DFT results

reaction Ru(C6H6)(chd)* → Ru(cyclo[CH2CHCHCHCHCH])(C6H6)* + H* on Ru(10-15), chd: 1,3-cyclohexadiene / optB88-vdW//rev-vdW-DF2 (remark: this method puts whole depositions too far uphill) / reaction energy (each species adsorbed separately): -2.14 eV
splitting of surface-bound Si$_{2}$H$_{6}$ into 2 surface-bound SiH$_{3}$ fragments on molybdenum(110) with a pre-existing oxygen coverage of 10.7 atoms per nm², 1.12 nm² cell / RPBE//rev-vdW-DF2 (remark: not checked against measurements; the layer rearranges into a higher form than its reference, and a lower one may exist; an adsorbate has partly split; an adsorbed state may be short-lived; it may split as it lands; the layer has a lower arrangement that the search missed) / reaction energy (each species adsorbed separately): -1.55 eV
dehydrated amorphous SiO$_{2}$ with 1.4 free OH groups per nm² and strained, exposed Si atoms, reaction GeCl4 → GeCl3* + Cl*, 1.45 nm² cell / optB88-vdW//r2SCAN+rVV10 (remark: not checked against measurements; one patch of a glass that a learned potential made; the slab has a lower form) / reaction energy (from the separated reactants to the adsorbed products): -1.02 eV